Calculated properties

gas-phase protolysis Ta((CH3)3CN)(N(CH3)2)3 + (CH3)2NNH2 → Ta(CH3N(CH3)NH)((CH3)3CN)(N(CH3)2)2 + HN(CH3)2; ωB97M-V//ωB97X-D3(BJ); quantum tunnelling correction factor at 100 °C from the Eckart model for the highest transition state 2.6; quantum tunnelling correction factor at 200 °C from the Eckart model for the highest transition state 1.8; quantum tunnelling correction factor at 300 °C from the Eckart model for the highest transition state 1.5; quantum tunnelling correction factor at 400 °C from the Eckart model for the highest transition state 1.4
amorphous In-Zn oxide (In:Zn = 1:1), In atom (bonded to 5 O at 2.10 to 2.30 Å), defect-free, quenched sample 7; r2SCAN with semicore states (remark: such values missed their lab check, which had only other elements; a learned potential made the glass; the sign means little, as η is near 1); ¹¹⁵In quadrupolar coupling constant C_Q 209 MHz
transition state of the gas-phase abstraction Al(CH3CH(CH3)O)(CH3)2 + F → Al(CH3C(CH3)O)(CH3)2 + HF, on the doublet potential energy surface; ωB97X-D3(BJ); magnitude of the imaginary vibrational frequency 334 1/cm; internuclear distance R(Al–F) of the additional bond between the two reactant fragments 1.82 Å; Mayer bond order of the additional Al–F bond between the two reactants 0.65; sum of Hirshfeld atomic charges Σq over the fragment from reactant 1 0.20 e; spin density summed over the first reactant's atoms 0.90
interstitial boron impurity just beneath the (111) face of molybdenum, 1.9 × 10¹⁴ B atoms/cm², most stable position down to a depth of 2.15 Å; rev-vdW-DF2 (remark: a host atom moved far off its site); height of the boron atom over the uppermost atoms of the pristine surface -2.32 Å; minimum B–Mo interatomic distance 2.07 Å; AIM atomic charge q_B -0.66 e
4H-SiC (space group P6_3mc), Ga_Si–F_C pair, 4H polytype, charge +1, spin 1/2, on the hexagonal site of Si and the quasi-cubic site of C, about C1 symmetry, nucleus: Si with 4 C at 1.87 to 1.90 Å, 2.92 Å from the atom with the most spin; DD-PBE0 on HSE06 geometries (remark: this charge is never the stable one; rough, as it's sensitive to the k-mesh; the isotropic part lacks core polarization); ²⁹Si isotropic hyperfine coupling constant -38.9 MHz; axial spin-dipolar term b of the ²⁹Si A-tensor (A∥ = a_iso + 2b) -1.69 MHz
an O vacancy with added H near the interface of amorphous HfO2 on amorphous SiO2 (model 2), 1.0 Å into the amorphous HfO2 from interface 1; HISS (remark: one site in one model; a metastable level in HSE06; the passivant doesn't stay bonded at the defect; its depth differs with its charge; the same calculation in HSE06 missed its lab check); (+2/+1) charge transition level above the VBM of amorphous HfO2 2.23 eV
baddeleyite-type HfO2, Zr_Hf–Nb_Hf pair, charge 0, spin 1/2, about C1 symmetry, nucleus: O with 1 Nb at 2.00 Å and 2 Hf at 2.07 to 2.13 Å, 2.0 Å from the atom with the most spin; r2SCAN on HSE06 geometries; ∫(ρ↑ − ρ↓) dV over the atom's Voronoi cell 0.028 electrons
clean m-ZrO2(001), O atom (in C5H7O2; bonded to C, and to 2 Zr of the surface) of reacted acetylacetone (enol) (split into C5H7O2 (on Zr) and H (on O)), surface coverage 0.93 nm⁻²; PBEsol ΔSCF on r2SCAN+rVV10 geometries (remark: not checked against measurements; the surface is metastable, as it has a lower form; other products may be lower); core-level shift (CLS) of O 1s with respect to O bound to C in the free acetylacetone molecule 0.68 eV
pristine p(2×2)-reconstructed Si0.5Ge0.5(100) slab with tilted dimers after H adsorption at 3.3 per nm², removal of one surface atom as SiH(g), lateral cell area of 1.23 nm²; r2SCAN+rVV10 (remark: not checked against measurements; an upper bound; one random arrangement of the alloy); lowest removal energy found among the sites, with any ligands supplied by the surface 6.37 eV
a-InGaO (In:Ga = 1:2), Ga atom (bonded to 5 O; 2.56 Å from the defect) at an O vacancy holding one H (charge -1; as H on metal; the missing O was bonded to 1 In and 2 Ga; nearest metals Ga at 1.5 Å, In at 1.6 Å, Ga at 2.3 Å, Ga at 3.3 Å and In at 3.4 Å); r2SCAN meta-GGA (remark: not checked against measurements; a learned potential made the glass; metals trap two of the electrons, and in HSE06 such forms are almost never as stable as charge +1; without the cell's charged background, about 0.2 eV higher per unit of positive charge; with the core hole its sign may differ); Ga 1s XPS binding energy shift (initial-state approximation) referenced to the mean of all Ga sites in the defect-free film 0.40 eV; change in the atom's initial-state Ga 1s binding energy on introducing the defect 0.21 eV
gas-phase ion-pair formation e⁻ + Hf(NHMe)(NMe2)3 → Hf(NMe2)3⁺ + NHMe⁻ + e⁻; ωB97M-V//ωB97X-D3(BJ) (remark: not checked against measurements); thermodynamic threshold energy at 0 K 9.21 eV
Rh(EtCp)(cod) adsorbed on Rh(100), cod: 1,5-cyclooctadiene; r2SCAN+rVV10//rev-vdW-DF2 (remark: the same calculation in rev-vdW-DF2 missed its lab check on binding energies; an adsorbed state has a lower form, perhaps behind a barrier); harmonic free energy of adsorption at 10 Pa and 200 °C -1.12 eV; harmonic free energy of adsorption at 10 Pa and 300 °C -0.84 eV; harmonic free energy of adsorption at 10 Pa and 400 °C -0.56 eV
Al,P-codoped polar orthorhombic Hf0.5Zr0.5O2 (Pca2₁) with 6.25% Al and 6.25% P on the cation sites, stress-free, one Hf14Zr14Al2P2O64 SQS, monodomain, 1 = long axis, 3 = polarization direction with fluorite as the nonpolar reference; r2SCAN+rVV10 (remark: not checked against measurements; functionals disagree widely); e33 piezoelectric coefficient -0.80 C/m²
C (space group Fd-3m), Si on C's site at the 30° Shockley partial, Burgers vector 1/6⟨112⟩, line along ⟨110⟩, glide plane (111), core structure: glide set, with its core atoms paired along the line, one defect per 10.1 Å of line; HSE06 on r2SCAN geometries (remark: not checked against measurements); equilibrium charge state q at the dislocation core for EF = E_VBM + Eg/2 0.00 e; equilibrium charge state q in the bulk for EF = E_VBM + Eg/2 0.00 e; core-site defect level (0/-1) above bulk Ev 3.96 eV; core-site defect level (-1/-2) above bulk Ev 3.97 eV
gaseous HfCl4(C2H4), name: tetrachloro(ethylene)hafnium; binary-encounter-Bethe (BEB) theory on G0W0 levels//ωB97X-D3(BJ) (remark: not checked against measurements); electron-impact ionization rate constant (Maxwellian EEDF, Te = 2 eV) 3.8e-16 m³/s; electron-impact ionization rate constant (Maxwellian EEDF, Te = 3 eV) 3.9e-15 m³/s; electron-impact ionization rate constant (Maxwellian EEDF, Te = 5 eV) 2.9e-14 m³/s; electron-impact ionization rate constant (Maxwellian EEDF, Te = 10 eV) 1.6e-13 m³/s
tetragonal ordered In0.5Al0.5P (space group P-4m2), point defect Ru_In; r2SCAN meta-GGA (remark: this charge state isn't settled); d_min(Ru–P), q = -1 2.31 Å; Ru off-site displacement, q = -1 0.01 Å; d_min(Ru–P), q = -2 2.35 Å; Ru off-site displacement, q = -2 0.02 Å
alpha-Al2O3, Zn_Al–F_O pair, charge-state-specific ground-state geometry; HSEsol (remark: its two charges lie on unlike sites or axes; not checked against measurements); charge-state transition level (0/2−) referenced to the VBM 7.58 eV; pressure derivative of the (0/-2) level position above the valence-band maximum 18 meV/GPa; pressure coefficient of the energy separation from the (0/-2) level up to the CBM 32 meV/GPa
unsupported 7-cation-layer slab model of the (0001) surface of α-Al2O3 (corundum, R-3c), Miller indices w.r.t. a = 4.8, b = 4.8, c = 13.0 Å, 2 by 2 supercell, clean, 1 Sc_Al per 78 Å², dopants in the middle of the film; PBEsol on r2SCAN+rVV10 geometries (remark: not checked against measurements); solution energy (taking up bixbyite Sc2O3 and giving off corundum) 1.029 eV per Sc; absolute change in vacuum-level offset upon doping 0.15 eV
cubic AlP (space group F-43m), under [110] uniaxial tensile stress; r2SCAN meta-GGA; strain perpendicular to both the pulling direction and [001] at 1% axial extension 0.0 %; strain perpendicular to both the pulling direction and [001] at 2.5% axial extension 0.0 %; strain perpendicular to both the pulling direction and [001] at 5% axial extension 0.0 %; strain perpendicular to both the pulling direction and [001] at 7.5% axial extension 0.0 %; strain perpendicular to both the pulling direction and [001] at 10% axial extension 0.0 %; strain perpendicular to both the pulling direction and [001] at 12.5% axial extension 0.1 %
W(110) surface with a 1/2 ML (2×1) oxygen overlayer in threefold sites, Si atom (in C3H9Si; bonded to 3 C, and to O of the surface) of the adsorbed product of the step SiMe3(NMe2) → SiMe3* + NMe2*, surface coverage 0.88 nm⁻²; RPBE ΔSCF on r2SCAN+rVV10 geometries (remark: its lab check passed, but had no case like this; the product may have lower forms); Si 2p3/2 binding energy (referenced to the Fermi level, calibrated to one measured line) 101.19 eV
unpassivated germanium (100) in the p(2×2) tilted-dimer structure, surface Ge atom (bonded to 3 Ge, and to C of the adsorbate; 0.6 Å below the adsorbate-free surface's top heavy atom; one of 2 alike) beside intact adsorbed Ru(EtCp)2, surface coverage 0.78 nm⁻²; r2SCAN on r2SCAN+rVV10 geometries (remark: partly dissociated, with a bond stretched by over 18%); ground-state Bader charge of Ge 0.16 e; Bader charge on Ge in the core-hole state, including the charge of the hole -0.12 e; range of initial-state Ge 3d5/2 core-level shifts among like atoms (max − min) 0.16 eV
intermediate species in the vapor-phase ligand exchange of WH2(O)Cl2 with BH3 producing WH3(O)Cl and BH2Cl, S = 0, new bonds formed and old bonds not yet broken; r2SCAN-D4//ωB97X-D3(BJ) (remark: not checked against measurements); H_rel (298 K, separated reactants as zero) -94.2 kJ/mol
monoclinic YAl3N4 (space group Cm), point defect Mn_i, ordered alloy; r2SCAN meta-GGA (remark: this charge state isn't settled); d_min(Mn–N), q = +5 1.77 Å; d_min(Mn–N), q = +4 1.87 Å; d_min(Mn–N), q = +3 1.90 Å; d_min(Mn–N), q = +2 1.98 Å; d_min(Mn–N), q = +1 1.88 Å; d_min(Mn–N), q = 0 1.90 Å
HCO on Si-terminated ZrSi2(021) (cell axes c < a < b); RPBE//rev-vdW-DF2 (remark: the same calculation in rev-vdW-DF2 missed its lab check); ΔEf (vs. CH4(g), H2O(g), H2(g)) 1.78 eV